Calculated properties

BiSbTe3, freestanding sheet, +2% uniaxial strain along the shortest lattice vector / PBEsol / lattice constant a 4.366 Å / lattice parameter b 7.386 Å / mean nearest-neighbour distance 3.012 Å / vertical height h between the lowest and highest atoms 7.378 Å / minimum distance from Te to its nearest neighbors 2.924 Å / maximum distance from Te to its first-shell neighbors 3.202 Å